Computed values

compound	symmetry	theory	result
Cs3GaSn4	No. 59	DFT (r2SCAN)	occupation n_5s per Sn atom 1.6; occupied Sn 5s band center relative to the Fermi level -6.99 eV; occupation n_5p per Sn atom 2.8; occupied Sn 5p band center relative to the Fermi level -2.40 eV
BeLi4O3	No. 9	r2SCAN shifted to the HSE06 gap	n(0) 1.62; electronic contribution to the dielectric constant 2.61; real refractive index (589 nm) 1.63; birefringence in the long-wavelength limit 0.025; birefringence at 589 nm 0.027; V_d 52